DFT results

1. TlCa3N3 (space group P4/mmm): DFT-r2SCAN shear modulus μ 47 GPa, E-modulus 118 GPa
2. Ag1 Bi1 Hg1 Sn1 Sr2 (space group P3m1): r2SCAN+rVV10 shear modulus μ 25 GPa, E-modulus 62 GPa
3. As6 Mn11 Pb2 (space group P-3m1): DFT-r2SCAN shear modulus μ 27 GPa, E-modulus 71 GPa
4. Ho2 Sr1 Te4 (space group P2/m): r2SCAN+rVV10 shear modulus μ 23 GPa, E-modulus 57 GPa
5. Mn1 Nb2 (space group I4/mmm): DFT-r2SCAN shear modulus μ 75 GPa, E-modulus 202 GPa
6. Li2 Mo3 N6 V1 (space group P6$_{3}$/mcm): DFT-r2SCAN shear modulus μ 190 GPa, E-modulus 457 GPa
7. Hf1 Pt6 Y1 (space group R-3m): DFT-r2SCAN shear modulus μ 83 GPa, E-modulus 220 GPa
8. ordered In$_{0.5}$Ga$_{0.5}$N (space group Pna2$_{1}$): DFT-r2SCAN shear modulus μ 80 GPa, E-modulus 208 GPa